Computed values

Task: estimate the r2SCAN+D3(BJ) result for Na₃S₂Se₂V in #35.
Answer: lowest optical phonon at the zone centre (negative if imaginary) 23.61 cm⁻¹, mean electronic relative permittivity 2.487 and long-wavelength refractive index (mean over directions) 1.577

Task: estimate the SevenNet-0 (machine-learned potential) result for CaO₆Sc₂Sn in #146.
Answer: lowest optical phonon at the zone centre (negative if imaginary) 158.8 cm⁻¹

Task: estimate the PET-MAD-S 1.6 (machine-learned potential) result for Ag₂CaSe₂ in #164.
Answer: lowest optical phonon at the zone centre (negative if imaginary) 63.80 cm⁻¹

Task: estimate the MACE-MPA-0 (machine-learned potential) result for Mn₃Nb₂V in #123 ((110) in-plane biaxial strain of +2%).
Answer: lowest optical phonon at the zone centre (negative if imaginary) 81.38 cm⁻¹